First-principles data

With DD-RSH-CAM, we obtain for a platinum interstitial in ordered Mg$_{0.75}$Cd$_{0.25}$Te (P$\bar{4}$3m) (atomically ordered alloy) (remark: a lower state may be missing; spin-orbit coupling matters here, and is left out; less sure for a partly filled d or f shell; a charge may not be stable; this method missed its lab check) a transition level above valence band (+2/+1) of 0.20 eV, a transition level below conduction band (+2/+1) of 3.15 eV, a transition level above valence band (0/-1) of 3.24 eV, a transition level below conduction band (0/-1) of 0.11 eV, a transition level above valence band (-1/-2) of 3.34 eV and a transition level below conduction band (-1/-2) of 0.02 eV.
Calculations on Pt on In's site in zinc-blende InP (F-43m) (in its lowest form at each charge) with r²SCAN (remark: the spin is unsure) yield a transition level above valence band (0/-1) of 0.69 eV, a pressure coefficient of the transition level's height above the valence band (0/-1) of -4 meV/GPa and a pressure coefficient of the transition level's depth below the conduction band (0/-1) of 89 meV/GPa.
With HISS, we obtain for an aluminum atom occupying a zirconium lattice site in ordered Hf$_{0.5}$Zr$_{0.5}$O$_{2}$ (Pc) (net magnetization 2 μB (q = +1), 1 μB (q = 0)) (remark: the same atoms are lower as another defect; the host itself traps this carrier about as well; this method missed its lab check) a transition level above valence band (+1/0) of 1.06 eV and a transition level below conduction band (+1/0) of 5.43 eV.
With DD-r²SCAN, we obtain for a manganese atom occupying an aluminum lattice site in rhombohedral LaAlO$_{3}$ (R$\bar{3}$c) (net magnetization 4 μB (q = 0), 5 μB (q = -1)) a transition level above valence band (0/-1) of 3.89 eV and a transition level below conduction band (0/-1) of 2.36 eV.
With DD-RSH-CAM, we obtain for Ag on B's site in Al7BN8 (Cm) (an ordered alloy) (remark: less sure for a partly filled d or f shell) a transition level above valence band (+1/0) of 1.20 eV, a transition level below conduction band (+1/0) of 4.69 eV, a transition level above valence band (0/-1) of 1.66 eV, a transition level below conduction band (0/-1) of 4.24 eV, a transition level above valence band (-1/-2) of 2.38 eV and a transition level below conduction band (-1/-2) of 3.51 eV.
Calculations on a gold atom occupying an aluminum lattice site in luzonite-type Ga$_{0.75}$Al$_{0.25}$As (atomically ordered alloy) with HSE (remark: not converged with the cell's size; spin-orbit coupling matters here, and is left out; less sure for a partly filled d or f shell; a lower state may be missing) yield a transition level above valence band (0/-1) of 0.44 eV and a transition level below conduction band (0/-1) of 1.23 eV.
Calculations on a gadolinium atom occupying a zinc lattice site in zinc blende ZnS (F$\bar{4}$3m) with HSE06 + a hydrogenic model with r²SCAN's band mass (remark: the host's gap may be too narrow; this method missed its lab check; 4f levels left out) yield a transition level above valence band (+1/0) of 3.34 eV and a transition level below conduction band (+1/0) of 0.04 eV.
With HSE, we obtain for interstitial Ni in monoclinic HfO2 (P21/c) (in its lowest form at each charge) (remark: not checked against measurements) a transition level above valence band (+2/+1) of 2.70 eV, a pressure coefficient of the transition level's height above the valence band (+2/+1) of 0 meV/GPa and a pressure coefficient of the transition level's depth below the conduction band (+2/+1) of 1 meV/GPa.